Computed values

Within G0W0@r2SCAN, Au5CdSi [No. 8] is found to have a hot-electron lifetime at 2 eV (G0W0) of 15.1 fs, a G0W0 electron inelastic mean free path at 2 eV of 13.4 nm, a G0W0 electron inelastic mean free path at 5 eV of 2.4 nm, a G0W0 hole lifetime at 2 eV of 16.1 fs and a G0W0 hole inelastic mean free path at 2 eV of 11.5 nm.
Within r2SCAN meta-GGA, Zr3Nb13 [Pm-3m] is found to have an average volume per atom of 19 Å^3/atom.
Within r2SCAN meta-GGA, wurtzite aluminum phosphide is found to have a G of 50 GPa and a modulus of elasticity in tension of 127 GPa.
Within r2SCAN meta-GGA, a (112)-oriented surface of HfZrRh2Sb2 [No. 115] is found to have an ionization potential (IP) of 4.0 eV.
Cu3AsO3 [No. 220] was studied in r2SCAN+U, where its ρ equals 5.13 g cm⁻³ and its decomposition energy ΔE_d (compound minus competing phases) equals 89 meV atom⁻¹.
Within r2SCAN+rVV10, K2OsO4 (potassium osmate) [No. 38] is found to have a highest zone-centre vibrational wavenumber excluding the longitudinal-optical (LO) shift of 847 cm^-1, a frequency ω of the phonon with the highest infrared intensity of 614 cm^-1, a fraction of the total IR intensity in the strongest line of 38 %, an integrated intensity of the strongest infrared band of 1910 km/mol per formula unit and a volume-normalised total infrared band strength of 46.41 km/mol per Å³.
Within r2SCAN meta-GGA, PtAuInBi [P21/m] is found to have an incompressibility of 98 GPa.
Tb2MgGe2H [P4/mbm] was studied in DFT (PBEsol), where its incompressibility equals 87 GPa.
A (10-14)-oriented surface of Ti (titanium) [No. 166] was studied in r2SCAN+D4, where its surface energy equals 2.1 J/m2. Measurements on Ti (phase not stated) find a mean surface energy of 1.7 J/m² (high temperature, printed temperature unit doubtful).
A (201)-oriented surface of AlTi2AsO8 [No. 21] was studied in r2SCAN meta-GGA, where its surface energy equals 1.1 J/m2.
Within phonons at Γ and the response to a field (r2SCAN+rVV10), Tl2GeTe3 [P21/c] (temperature: 600, bands: hse06, carriers: holes, doping: 19) is found to have a total (electronic + ionic) dielectric constant passed to AMSET of 31.2 and an effective energy of the polar optical phonons of 10 meV.
HgGe3Si4As2 [No. 164] was studied in r2SCAN+rVV10, where its decomposition energy ΔE_d (compound minus competing phases) equals 63 meV atom⁻¹ and its cohesive energy of the solid equals 3.81 eV/atom.
Within r2SCAN+U, Nb5V4O12 [No. 6] is found to have a net magnetic moment μ of 0.2 μB per atom.
Within r2SCAN+rVV10, Sr3SnTe4 [No. 166] is found to have a G of 24 GPa and a modulus of elasticity in tension of 59 GPa.
Within r2SCAN meta-GGA, beta-germanium nitride is found to have an average volume per atom of 12 Å^3/atom.
LuSc6Se8 [No. 186] was studied in r2SCAN meta-GGA, where its formation energy equals -1.9 eV/atom.